Simulation summary

Calculations on TiGeO4 (I-4) with DFT-HSE06 yield a heat of formation of -2.48 eV per atom.
With MACE-MPA-0+D3(BJ) (machine-learned potential), we obtain for CaAu2GeS2Se2 (C2) a heat of formation of -0.65 eV per atom.
With DFT-PBEsol, we obtain for YO3 (Cmcm) a heat of formation of -2.24 eV per atom.
With DFT-PBEsol, we obtain for Cd2Mg3Se5 (I-4m2) a heat of formation of -0.95 eV per atom.
With DFT-PBEsol, we obtain for PrVO3 (Pm-3m) a heat of formation of -2.96 eV per atom.
With r2SCAN+rVV10, we obtain for GeIn4STe6 (P-3m1) a heat of formation of -0.33 eV per atom.
With DFT-PBEsol, we obtain for Zr6RuO (P-1) a heat of formation of -0.85 eV per atom.
Calculations on Ga2Sb2Se3Te3 (Imm2) with DFT-r2SCAN yield a heat of formation of -0.08 eV per atom.